| formula | space group | case | theory | result |
|---|---|---|---|---|
| Mo<sub>5</sub>O<sub>14</sub>Cl<sub>2</sub> | Cm, monoclinic | - | DFT (r2SCAN) | energy of formation -1.94 eV per atom |
| Ca2SnS4 | Fd-3m | (311) surface | r2SCAN+rVV10 | surface energy 0.74 J/m² |
| Mn2FeP | Pmmm | - | DFT (r2SCAN) | net moment 0.56 μB per atom |
| AgGaSn<sub>7</sub> | P-43m, cubic | - | r2SCAN+rVV10 | energy of formation 0.08 eV per atom |